Computed values

Mg<sub>2</sub>Pd<sub>2</sub>Al (Immm) by r2SCAN meta-GGA → optical reflectivity R at 450 nm 55 %, optical reflectivity R at 550 nm 58 %, optical reflectivity R at 633 nm 61 %, optical reflectivity R at 650 nm 63 %